First-principles data

Si2N2O [Cmc21], O on N's site next to a vacancy of Si, in its lowest form at each charge / DFT-HSE06 (remark: the supercell may bias an open shell's anisotropy; not checked against measurements) / formation energy sensitivity to equibiaxial tensile strain in the (001) plane for the defect with charge 0, ∂E_form/∂ε: 73 meV/% / strain coefficient of the formation energy for uniaxial stress along [100], tension positive, charge state q = 0: 41 meV/%
amorphous In-Zn-O with In:Zn = 1:2, Zn atom (neighbours O at 1.85, 1.88 and 1.95 Å; nearest metal Zn at 2.90 Å; 2.43 Å from the defect) at an O vacancy (charge +2; the missing O was bonded to 2 In and 2 Zn; nearest metals In at 2.2 Å, Zn at 2.3 Å, Zn at 2.4 Å, In at 2.6 Å and Zn at 3.4 Å) / DFT-r2SCAN (remark: not checked against measurements; a learned potential made the glass; includes a lasting rearrangement of the glass; without the cell's charged background, about 0.2 eV higher per unit of positive charge; with the core hole its sign may differ) / initial-state chemical shift of the Zn 1s binding energy from its mean in the defect-free film: 1.38 eV / Zn 1s BE shift (initial state only, same atom, defective minus pristine): 1.10 eV
the reaction SiH2Cl2* → SiH2Cl* + Cl* on Si-terminated C54-TiSi2(111) precovered with 8.8 Br per nm², 1.36 nm² cell / harmonic transition-state theory on optB88-vdW//rev-vdW-DF2 (remark: the same calculation in rev-vdW-DF2 missed its lab check on clean surfaces' barriers; the surface itself rearranges; the layer rearranges into a lower form than its reference; the layer has a lower arrangement that the search missed; counts from the reactant's rearranged layer; the top may be too high, as its layer is in a higher form than the reactant's; the search may have missed a lower arrangement of the layer; may include a further rebuilding of the surface; the layer is metastable; only an estimate, as no saddle converged) / log10 kf(200 °C) in s⁻¹: -20.1 / log10 kf(300 °C) in s⁻¹: -14.6 / log10 kf(400 °C) in s⁻¹: -10.7
wz-AlN with a cation-site Gd concentration of 41.7%, stress-free, Al28Gd20N48 SQS supercell, one configuration / r2SCAN+rVV10 (remark: not checked against measurements) / a-axis lattice constant: 3.418 Å / c-axis lattice constant: 5.295 Å
Ta vacancy defect on the CuAl2-type Ta2Si(110) surface terminated by both Si and Ta atoms, without reconstruction, thermodynamically most stable termination / RPBE + transition-state theory with r2SCAN vibrations (remark: the same calculation in r2SCAN missed its lab check on pure metals' adatoms; a lower path may exist; this ideal face wouldn't be stable in equilibrium) / log10 D_defect (cm²/s) at 300 °C, ⊥ [001]: -41.7
bare W(110), reaction MoOF4 → MoOF3* + F* at a full inhibitor layer of acetylacetone (enol) (bound by Hacac → C5H7O2* + ½ H2; 2.7 per nm²), 1.48 nm² cell, gas at 10 Pa / transition-state theory on r2SCAN+rVV10 (remark: not checked against measurements; other bonds change too; the adsorbed precursor is ionized, so this holds only at about one per cell; with estimated vibrations) / log10 of the site-normalised forward rate (s⁻¹) at 400 °C, reverse step neglected: 4.2
gas-phase dissociative ionization e⁻ + RhCp(N2) → Rh(N2) + Cp⁺ + 2 e⁻ / ωB97M-V//ωB97X-D3(BJ) (remark: not checked against measurements; a ground state's spin is unsure) / thermodynamic threshold energy at 0 K: 11.29 eV
clean NiAl(110), C atom (bonded to 2 O, and to Ni of the surface) of intact adsorbed CO2, surface coverage 1.08 nm⁻² / r2SCAN on r2SCAN+rVV10 geometries (remark: at best metastable, as a reacted form is lower) / ground-state QTAIM charge of C: 1.22 e / Bader charge of C with the core hole (hole charge included): 0.24 e / Bader electrons gained by the adsorbate upon core-hole creation (overestimates the charge transfer): 0.96
lone cobalt (Co) atom on free-standing monolayer h-BN with a six-atom vacancy (one ring) singly H-terminated at each of 6 rim atoms / rev-vdW-DF2 on r2SCAN+rVV10 geometries (remark: not checked against measurements; assumes that the spin changes freely; this method shows no barrier at that structure) / energy barrier for passing through the monolayer from the landing site: -0.11 eV
N occupying the oxygen site in amorphous 5:1:6 In-Ga-Zn oxide, at an O position whose bonds measured 2.02 and 2.03 Å to Zn and 2.17 and 2.19 Å to In before the defect was created / DFT-r2SCAN (remark: a learned potential made the glass; not checked against measurements, and a related check on crystals missed; one site in one model; in a larger cell the conduction band may take its electrons) / O vacancy filling energy relative to ½N2 (q = 0 empty, q = -1 filled, EF at the CBM, negative if exothermic): 1.23 eV / O vacancy filling energy relative to ½N2 (q = +2 empty, q = -1 filled, EF at the CBM, negative if exothermic): 2.06 eV
dissociation of adsorbed CH3C(O)2CHC(CH3)O into adsorbed acetylacetonate and adsorbed O on Ir(111), acac: acetylacetonate / rev-vdW-DF2 (remark: not checked against measurements) / energy of reaction with all species adsorbed separately: -0.17 eV
cubic zinc-blende GaN with 4.17% of the cations substituted by Mg and 4.17% by Si, stress-free, Ga44Mg2Si2N48 SQS supercell, one configuration / DFT-r2SCAN (remark: not checked against measurements) / a-axis lattice constant: 4.492 Å
ferroelectric LiNbO3 [R3c], interstitial Ru, with the pure elements as reservoirs / DFT-HSE06 (remark: a lower state may be missing; the guest may have taken a host atom's site; a hybrid suits this metal reservoir poorly; not checked against measurements) / defect formation enthalpy with the Fermi energy at midgap: 0.22 eV / preferred defect charge q with the electron chemical potential at mid-gap: 4 e / energy of formation for net charge +4 with the electron chemical potential at the VBM: -10.24 eV / energy of formation for net charge +3 with the electron chemical potential at the VBM: -7.56 eV / energy of formation for net charge +2 with the electron chemical potential at the VBM: -4.61 eV / energy of formation for net charge +1 with the electron chemical potential at the VBM: -0.25 eV
Al7BN8 [Cm, No. 8], interstitial phosphorus atom, atomically ordered alloy / r2SCAN with HSE06 band edges (remark: a lower state may be missing) / no-phonon line energy for electron trapping by the defect in charge state +2: 2.78 eV / reorganization energy for electron capture by the q = +2 defect: 2.69 eV
isolated Rh adatom at an Ti-alloyed A-type step edge on Rh(111) (Ti in alternate edge sites) / transition-state theory on r2SCAN+rVV10 with PBEsol's prefactor (remark: this method missed its lab check on barriers; the slab's magnetism may be an artefact; the added element's arrangement is assumed) / hopping rate per path for step descent at 25 °C: 0.032 s⁻¹ / hopping rate per path for step descent at 100 °C: 19 s⁻¹ / hopping rate per path for step descent at 250 °C: 29000 s⁻¹ / hopping rate per path for step descent at 400 °C: 1.6e+06 s⁻¹
h-BN [P6_3/mmc, No. 194], tungsten incorporated on the boron sublattice / r2SCAN+rVV10 with HSE06 band edges (remark: such peaks were too low in GaN) / emission peak energy for radiative hole capture in charge state 0: 2.37 eV
monoclinic HfO2 [P2_1/c, No. 14], rhenium incorporated on the hafnium sublattice, spin magnetic moments of 3 and 2 μB in charge states 0 and -1, respectively / DFT-r2SCAN (remark: such values missed their lab check) / relaxation energy in charge state 0, from the equilibrium geometry of charge state -1: 0.78 eV / Huang–Rhys factor in charge state 0, starting from the geometry of charge state -1: 15 / accepting-mode phonon energy ħΩ for charge state 0, along the 0/-1 configuration coordinate: 42 meV / relaxation energy in charge state -1, from the equilibrium geometry of charge state 0: 0.70 eV / Huang–Rhys factor in charge state -1, starting from the geometry of charge state 0: 14 / accepting-mode phonon energy ħΩ for charge state -1, along the 0/-1 configuration coordinate: 39 meV
B2 HfRu [Pm-3m], r2SCAN structure / r2SCAN with spin–orbit coupling + Boltzmann transport with a constant mean free path (remark: not checked against measurements) / three-axis-averaged transverse orbital Δρ/ρ(0) at Bℓ = 100 T nm (ℓ the mean free path): 1.1 % / three-axis-averaged transverse orbital Δρ/ρ(0) at Bℓ = 1000 T nm (ℓ the mean free path): 45 % / orbital magnetoresistance with field parallel to current (average of three axes, B times mean free path = 100 T nm): 0.042 % / orbital magnetoresistance with field parallel to current (average of three axes, B times mean free path = 1000 T nm): 0.72 %
CoAl [Pm-3m, No. 221], isolated 0.41 nm thick (111) slab, atomic layers: 5, termination: Al on both faces / RPBE on rescaled PBEsol geometries (remark: not checked against measurements) / formation energy per atom relative to the bulk compound at 0 K (chemical potential of excess atoms taken from aluminum metal): 0.626 eV atom⁻¹ / 0 K surface excess energy per nominal area with a metallic Al reservoir for off-stoichiometric atoms: 1.75 J m-2
GaN(0001), with OH on three in four of the top Ga atoms and H2O on the rest, after replacing 1.0 OH per nm² by F, 1.05 nm² cell / r2SCAN+rVV10 (remark: the polar slab has an unscreened field; the starting surface has a lower form) / mean Bader charge before modification of surface Ga bonded to 1 F of the added atoms: 1.74 e / q_Ga from Bader analysis, averaged over surface Ga with 1 bonded added F, after modification: 1.78 e / average backbond length to N before the modification for surface Ga bound to 1 of the added F (intact backbonds only): 1.949 Å / avg. Ga-N back bond length, modified surface, intact bonds, surface Ga with 1 added F: 1.931 Å
Pca2_1 Hf0.5Zr0.5O2 (101) slab in vacuum (6 cation layers), c as the polar axis, Hf layers alternating with Zr layers, 37 Å² surface cell with 1 H⁺ bound to the negative side and 1 OH⁻ to the positive side / r2SCAN+rVV10 (remark: not checked against measurements; sensitive to the arrangement of H; the k-mesh can miss a band edge) / surface ionization energy at the positive end of the polarization: 6.24 eV / ionization potential (IP) of the negative polar face: 6.20 eV / electron affinity E_vac − EC on the side with positive bound polarization charge: 1.89 eV / electron affinity of the negative polar surface: 1.86 eV / calculated electronic band gap (counting any surface states): 4.34 eV
gaseous Ag(NH3)⁻, singlet, in loosely held pieces, anion of: amminesilver / ωB97X-D3(BJ) / r(Ag-N): 3.709 Å
otherwise clean Si0.5Ge0.5(001)-(2×1) coherently strained to Si (−2.0% strain), reaction GeH2* → GeH* + H* (decomposition of an adsorbed fragment; the group's H moves to a surface Ge atom that is bonded to its site) bridging neighbouring atoms of two dimers in one row (Si and Si), 2.36 nm² surface cell / RPBE//r2SCAN+rVV10 (remark: not checked against measurements; one random arrangement of the alloy) / ΔE_rxn, product at the best site found: -0.23 eV
LaOs2 [P6_3/mmc, No. 194], r2SCAN-optimized geometry / LAK / vF (Fermi-surface average): 3.61 ×10⁵ m/s